First-principles data

## tetragonal C3N4 (I-42m)
r2SCAN results
net magnetization: 0.00 μ_B/atom

## LiHF2 (Pmn21)
HSE06 results
net magnetization: 0.00 μ_B/atom

## orthorhombic BaPdSb (Pnma)
r2SCAN results
net magnetization: 0.00 μ_B/atom

## tetragonal HfTaTl5Te (P4/nmm)
r²SCAN+rVV10 results
net magnetization: 0.00 μ_B/atom

## orthorhombic Tl2BiInS4 (Imma)
r2SCAN results
net magnetization: 0.00 μ_B/atom

## cubic perovskite BaSiO3
HSE06 results
net magnetization: 0.00 μ_B/atom

## Ba2GeI6 (P31m)
r²SCAN+rVV10 results
net magnetization: 0.00 μ_B/atom

## zinc blende AlSb
r²SCAN+rVV10 results
net magnetization: 0.00 μ_B/atom

## orthorhombic IrPS (Pca21)
r2SCAN results
net magnetization: 0.00 μ_B/atom

## tetragonal BaHfN2 (P4/nmm)
HSE06 results
net magnetization: 0.00 μ_B/atom

## rhombohedral RbNi3HgS2 (R-3m)
r2SCAN results
remark: the magnetic order is undecided
net magnetization: 0.00 μ_B/atom

## Th2Pd3Ge4 (Amm2)
r2SCAN results
net magnetization: 0.00 μ_B/atom

## Bi2GaSe4Cl (C2/m)
r2SCAN results
net magnetization: 0.00 μ_B/atom

## hexagonal Ba5Tl2In3Sn (P-6m2)
r2SCAN results
net magnetization: 0.00 μ_B/atom

## tetragonal LaRh2Ga2 (P4/nmm)
r2SCAN results
net magnetization: 0.00 μ_B/atom

## CsSbF4 (P21)
r2SCAN results
net magnetization: 0.00 μ_B/atom

## rhombohedral InHf2N3 (R-3m)
r²SCAN+rVV10 results
net magnetization: 0.00 μ_B/atom

## tetragonal CsSrAs (P4/nmm)
HSE06 results
net magnetization: 0.00 μ_B/atom

## orthorhombic Ra2MoO5 (Pna21)
HSE06 results
net magnetization: 0.00 μ_B/atom

## anti-Ruddlesden-Popper Ca4P2O
r²SCAN+rVV10 results
net magnetization: 0.00 μ_B/atom

## rhombohedral Li7Si2 (R-3m)
r2SCAN results
net magnetization: 0.00 μ_B/atom

## orthorhombic SrSiH (Cmcm)
r²SCAN+rVV10 results
net magnetization: 0.00 μ_B/atom

## Cs2AlBS4 (Pmmn)
r²SCAN+rVV10 results
net magnetization: 0.00 μ_B/atom

## tetragonal CsRh2P2 (I4/mmm)
r2SCAN results
net magnetization: 0.00 μ_B/atom